Calculated properties

Compound & Symmetry & Case & Functional & Metastable (-/2-) charge transition level below the CBM [eV] & Metastable (2-/3-) charge transition level below the CBM [eV] \\
\hline
monoclinic ZrO2 & P21/c & Ta on Zr's site next to a vacancy of O & HSE06 & 0.08 & 0.09 \\